DFT results

compound, symmetry, system, functional, result
B2 TiRu, Pm-3m, -, rSCAN, N(E) within ~0.2 eV of E_F 0.231 states/eV per atom; Fermi velocity averaged over the Fermi surface 7.418 10⁵ m/s
calcium copper oxychloride (Ca2CuO2Cl2), I4/mmm, -, LAK, N(E) within ~0.2 eV of E_F 0.120 states/eV per atom
Al3 In2 N3 P2, R3m, -, vdW-DF-cx, N(E) within ~0.2 eV of E_F 0.079 states/eV per atom
Pb, Im-3m, +0.5% uniaxial strain along [001], PBEsol, N(E) within ~0.2 eV of E_F 0.571 states/eV per atom; Fermi velocity averaged over the Fermi surface 13.54 10⁵ m/s; energy relative to the unstrained structure -0.190 meV/atom; uniaxial stress (tension positive) -0.269 GPa